Q: What does r²SCAN give for an O atom (bonded to 2 In and 2 Ga; 3.88 Å from the defect) at interstitial H (charge -1; as H on metal; nearest metals In at 1.8 Å, Zn at 2.0 Å, Ga at 2.9 Å, Ga at 3.0 Å and Ga at 3.2 Å) in am-InGaZnO$_{4}$ (remark: not checked against measurements; a learned potential made the glass; usually not the lowest form at this charge; includes a lasting rearrangement of the glass; without the cell's charged background, about 0.2 eV higher per unit of positive charge; with the core hole its sign may differ)?
A: The O 1s binding energy shift in the initial-state approximation, relative to the O mean in the pristine film is 0.06 eV and the ΔE$_{B}$(O 1s, initial state) with respect to the same site in the defect-free cell is 0.09 eV.